DFT results

crystal; symmetry; case; method; remark; result
indium bismuth antimonide (In4BiSb3); P-43m; -; GAM; -; average volume per atom 39.8 Å3/atom
melilite-type MnSr2Ge2O7; -; substitutional P impurity at the O site (PO) (site 2 of 3), substituted fraction x = 1/28; r²SCAN; -; "net spin magnetic moment per cell 19 μB; highest spin moment of any atom 4.170 μB"
Al5InSe5S; Cm; -; PET-OMAD-S+D3(BJ) (machine-learned potential); -; incompressibility 38 GPa
Sr4Mg3Ag; -; (110) film, about 11 Å thick (on the ordered crystal's own axes), with Eu for the outermost Sr; HSE; -; "average DOS within approximately ±0.2 eV of the Fermi level 0.714 states/eV per atom; spin polarization ratio near the Fermi energy -6.71 %; highest spin moment of any atom 7.117 μB"
K2SiH6; P-3m1; -; PBEsol+D3(BJ); -; electron band mass 0.44 m0
iridium zinc germanide (IrZn2Ge); P63/mmc; (0001) surface plane, 8.2 Å thick film; HISS; -; vacuum work function 3.93 eV
LaSc3Al8 intermetallic; P3m1; substitutional Hf impurity at the Sc site (HfSc) (next to 12 Al, 1 La and 3 Sc), substituted fraction x = 1/9; r²SCAN; -; "lattice constant a 5.422 angstrom; lattice constant c 8.988 angstrom; average distance from the impurity site to the 16 nearest atoms 3.180 angstrom; change in average atomic volume -0.495 %"
strontium calcium zinc nitride (SrCaZnN2); I4mm; -; GGA-PBEsol; -; "GH 40.67 GPa; Young's modulus (Voigt–Reuss–Hill average) 104.0 GPa; elastic stiffness coefficient c11 136.4 GPa; elastic stiffness coefficient c12 33.96 GPa; elastic stiffness coefficient c13 43.52 GPa; elastic stiffness coefficient c33 202.7 GPa"
B2 CuPd; Pm-3m; substitutional Au impurity at the Pd site (AuPd), substituted fraction x = 1/16; PET-MAD-S 1.6 (machine-learned potential); -; substitutional energy 0.07 eV
Y4CSb2; Fmmm; -; MACE-MPA-0 (machine-learned potential); -; average volume per atom 25.6 Å3/atom
ordered HfSb0.25As0.25P0.5(11-20) slab; P-6m2; 3.7 Å thick film; rev-vdW-DF2; doubtful: it includes the strain energy of another functional's geometry; surface energy γ 1.40 J/m2
ordered Sr0.5Ca0.5I2; P2/m; substitutional Br impurity at the I site (BrI) (next to 1 Ca and 2 Sr), substituted fraction x = 1/16; r2SCAN+D3(BJ); -; "lattice constant a 6.992 angstrom; b-axis lattice constant 4.594 angstrom; lattice constant c 7.987 angstrom; average distance from the impurity site to the 3 nearest atoms 3.009 angstrom; change in average atomic volume -0.849 %"